Computed values

A Hf atom occupying a Ti lattice site in rock salt TiC (1 in every 16 substituted) was studied in r²SCAN, where its density of states within about 0.4 eV of the Fermi energy equals 0.134 states/eV per atom.
Neutral interstitial Cu in CaCN$_2$ in R-3m, no. 166 (52-atom simulation cell) was studied in r²SCAN, where its maximum displacement of a host atom from its unrelaxed position equals 0.200 Å.